First-principles data

Ti2Ni5 in R-3m was studied in DFT (PBEsol), where its theoretical VBM–CBM gap equals 0.00 eV.
orthorhombic Fe5RuPd4 in #65 was studied in PBEsol+DMFT, where its theoretical VBM–CBM gap equals 0.00 eV.
monoclinic ordered ZnVSe1.5S1.5 in #6 was studied in hybrid DFT (HSE06), where its theoretical VBM–CBM gap equals 0.00 eV.
monoclinic Hf3S3Se2Te in #8 was studied in HSE06+D3(BJ), where its theoretical VBM–CBM gap equals 0.56 eV.
HfAl3C2N2 in C2/m (on the lattice of HfMo3C2N2) was studied in HISS, where its theoretical VBM–CBM gap equals 0.00 eV.
orthorhombic LuGeSi in #63 (at the lattice parameters of YGeSi) was studied in DFT (r2SCAN), where its theoretical VBM–CBM gap equals 0.00 eV.
NaBrF2 in R-3m (at 15 GPa) was studied in hybrid DFT (HSE06), where its theoretical VBM–CBM gap equals 2.23 eV.
Within PBEsol+DMFT, tetragonal TiCo4Cu3 in #139 (P = 9 GPa) is found to have a theoretical VBM–CBM gap of 0.00 eV.